[DFT-HSE06] alpha-Al2O3, oxygen interstitial complexed with a hydrogen interstitial, in its lowest form at each charge (remark: not checked against measurements): lowest principal value of the elastic dipole (positive if it expands the crystal) (charge +1, Fermi level at the valence band top) = 10.8 eV, middle principal value of the elastic dipole (positive if it expands the crystal) (charge +1, Fermi level at the valence band top) = 17.4 eV, highest principal value of the elastic dipole (positive if it expands the crystal) (charge +1, Fermi level at the valence band top) = 24.8 eV
[DFT-r2SCAN] Ta (Im-3m), freestanding (110) thin film (t = 1.4 nm), 6 atomic layers, 300 K, current along [1-1-1], by projection on atomic spheres: share of the ballistic conductance (layer 1 from the top) = 18.5 %, share of the ballistic conductance (layer 2 from the top) = 14.3 %, share of the ballistic conductance (layer 3 from the top) = 17.2 %
[r2SCAN ΔSCF on r2SCAN+rVV10 geometries] bare (0001)-oriented β-Si3N4 surface, Cl atom (bonded to Al) of intact adsorbed AlCl3, coverage 0.67 per nm² (remark: its lab check passed, but had no case like this; the surface is metastable, as it has a lower form; at best metastable, as a reacted form is lower): core-level Cl 2p3/2 binding energy (from the vacuum level of the adsorbate-free surface, calibrated to one measured line) = 205.46 eV
[a collision-limit estimate on ωB97M(2)//PBE0-D3(BJ)] gas-phase reaction Hf(OMe)4(OH2) → Hf(OMe)4 + H2O (remark: not checked against measurements): log10 of an upper bound on the high-pressure rate constant in s⁻¹ (200 °C) = 11.9, log10 of an upper bound on the high-pressure rate constant in s⁻¹ (300 °C) = 12.7
[LAK on r2SCAN geometries] SiGe (F-43m) with P on 1.56% of the Si sites (3.7×10²⁰ cm⁻³), ordered alloy, periodic array of neutral dopants, at the undoped r2SCAN lattice, no spin-orbit coupling (remark: not checked against measurements): Fermi level above the conduction band edge (undoped host with as many electrons in rigid bands) = 0.145 eV, density of states at the Fermi level (undoped host with as many electrons in rigid bands) = 3.9e+21 per eV per cm³
[PBE0-D3(BJ)/SMD//B3LYP-D4 with no outer waters] ligand-exchange equilibrium [TaO(OH)3(H2O)2] + NH2OH ⇌ [Ta(NH2O)(OH)4(H2O)] + H2O in water, ligand, in any protonation state: hydroxylamine (remark: not checked against measurements, and ωB97M-V/SMD's mean absolute error on binding constants is 8.1 log units): log10 of the equilibrium constant at 25 °C = 6.8
[transition-state theory on HSE06-D3(BJ)//r2SCAN+rVV10] (3 NH2 + 1 NH3) per 4 top Al atoms on AlN(0001), tricarbonyl(2,3-dimethylbutadiene)ruthenium adsorbed, 1.00 nm² cell, gas at 10 Pa (remark: not checked against measurements; the polar slab has an unscreened field): log10 of the equilibrium fractional coverage by the intact molecule, ignoring reactions (250 °C) = -8.3
[DFT-PBEsol] polar o-ZrO2 co-doped on the cation sublattice with Y (6.25%) and Nb (6.25%), (001) film at 0% biaxial strain, one quasi-random Zr28Y2Nb2O64 cell, uniform polarization reversal with oxygen crossing the cation planes, through Pbcm (remark: not checked against measurements): switching barrier = 130.6 meV per formula unit, energy of the reversed state relative to the start, with the dopants left in place = 0.3 meV per formula unit, spontaneous polarization (half the charge switched along c) = 66.6 μC/cm²